Computed values

- alpha-Al2O3 (R-3c), Ca on Al's site next to interstitial H, charge -1, spin 1/2, about C1 symmetry: DD-PBE0 on HSE06 geometries (remark: this charge is never the stable one) net spin on all the Al atoms 0.02 electrons, net spin on all the Ca atoms 0.00 electrons, net spin on all the H atoms 0.67 electrons, net spin on all the O atoms 0.32 electrons
- wurtzite aluminum nitride (P6$_3$mc), S$_\text{N}$–Vac$_\text{Al}$ pair, spin-1/2 center with charge -1 and roughly C1 symmetry: HSE06 hybrid DFT net spin on all the Al atoms 0.02 electrons, net spin on all the N atoms 0.94 electrons, net spin on all the S atoms 0.04 electrons